Calculated properties

Within HSE06+D3, an ultrathin sheet of BiAs3S6 (No. 11) (2-layer slab) (remark: doubtful: the k-mesh, or the interpolation on it, may be too coarse) is found to have an energy of cleavage of 0.4 J m-2.

A neutral Ca monovacancy in CaAuZn3 (No. 15) (30 atoms per supercell, pure elements as reference) was studied in SG4 (remark: doubtful: it includes the strain energy of another functional's geometry), where its E_form equals 2.6 eV.

Fe4AsP3Se4 (No. 1) was studied in r²SCAN, where its electron effective mass equals 1.88 mₑ.

Within HSE06, the (11-20) surface of RaSb2O6 (P-31m) (8.0 Å film) is found to have a calculated E_gap of 3.9 eV.

TiZnGa (No. 194) was studied in PBEsol, where its formation energy per atom equals -0.4 eV/atom.

Within PBEsol, the (010) surface of Pd2AsTe (No. 14) (9.7 Å slab) is found to have an E_vac − E_F of 4.9 eV.

Within HSE06, the (100) surface of Co3Pt3Ni2 (No. 71) (3.6 Å slab) is found to have a calculated E_gap of 0.0 eV.

A neutral Ge monovacancy in Sc2GeSe (No. 166) (28-atom supercell) was studied in r²SCAN, where its mean density of states in a window of roughly ±0.4 eV centred on E_F equals 0.274 states/eV per atom.

A neutral Pt vacancy (next to 3 Ni, 5 Pd and 4 Pt) in Pt4Pd3Ni (C2/m) (32-atom cell) was studied in r²SCAN, where its mean radial shift ⟨Δr⟩ of the defect's first neighbours (negative if inward) equals -0.046 angstrom and its largest atomic shift in the host crystal equals 0.149 angstrom.

Within PBEsol, the (110) surface of Ba3LaAg4 (No. 123) (5.6 Å slab) is found to have an E_vac − E_F of 2.4 eV.

Within HSE06, the (001) surface of YRh2Zn4 (No. 136) (10.3 Å slab) is found to have an E_vac − E_F of 4.0 eV.

Within r2SCAN+rVV10, a substitutional Ru impurity at the Fe site in K2FeC4O4 (No. 70) (1 in every 4 substituted) is found to have a calculated largest energy gap near the Fermi level of 3.294 eV and a calculated ε(lowest unoccupied) − ε(highest occupied) of 3.294 eV.

Within SevenNet-l3i5 (machine-learned potential), Pt3AuZn4 (P4/mmm) is found to have a bulk elastic modulus of 162 GPa.

Within r²SCAN, NiCu2Al3 (No. 123) is found to have a mean density of states in a window of roughly ±0.2 eV centred on E_F of 0.207 states/eV per atom.

An ultrathin sheet of WMo4S5Se5 (No. 8) (2-layer slab) was studied in HSE06+D3(BJ), where its calculated lowest direct bandgap equals 1.843 eV.

The (110) surface of Mn4Co3Ni (No. 123) (8.0 Å slab) was studied in PBEsol, where its magnetic moment per atom equals 2.0 μB/atom.

The (10-11) surface of MgBe2N2 (No. 164) (6.8 Å slab) was studied in r2SCAN+D3(BJ)-ATM, where its ionisation energy equals 4.2 eV.

Y8Sn5Bi (No. 82) was studied in r²SCAN, where its mean density of states in a window of roughly ±0.4 eV centred on E_F equals 0.652 states/eV per atom.

Within HSE06, the (100) surface of Ru3Co3Ni2Al4 (P2/m) (6.1 Å film) (remark: doubtful) is found to have an E_vac − E_F of 4.9 eV.

A substitutional Sn impurity at the As site (site 3 of 3) in Al6P2As3Sb (No. 156) (1 in every 9 substituted) was studied in PBEsol+D3(BJ) (remark: doubtful), where its cell spin magnetic moment equals 0.250 μ_B and its largest local magnetic moment (spin contribution) equals 0.074 μ_B.

Within r2SCAN0, a neutral Te monovacancy (next to 4 Zn) in MgZn6Se5Te2 (No. 160) (42-atom supercell) is found to have a calculated largest energy gap near the Fermi level of 2.069 eV and a calculated ε(lowest unoccupied) − ε(highest occupied) of 2.069 eV.

A substitutional Ag impurity at the Au site in Pd2Au3In3 (No. 157) (1 in every 9 substituted) was studied in r²SCAN, where its cell length a equals 7.219 angstrom, its unit-cell edge length c equals 3.277 angstrom, its mean dopant-site bond length (CN = 12) equals 3.008 angstrom and its ΔV_atom/V_atom equals -0.018 %.

Sr5PtAg2 (No. 2) was studied in PBEsol, where its mean density of states in a window of roughly ±0.4 eV centred on E_F equals 0.578 states/eV per atom.

A neutral Si-on-Sn antisite (site 4 of 4) in Si3GeSn2 (P3m1) (36-atom cell) was studied in r²SCAN, where its mean density of states in a window of roughly ±0.4 eV centred on E_F equals 0.163 states/eV per atom.